Calculated properties

Crystal, Symmetry, Theory, Elastic stiffness constant C11 [GPa], Elastic stiffness constant C12 [GPa], Elastic stiffness constant C13 [GPa], Elastic stiffness constant C22 [GPa], Elastic stiffness constant C23 [GPa], Elastic stiffness constant C33 [GPa]
Ca2IrO4, Pbca, r2SCAN, 140, 137, 122, 181, 135, 257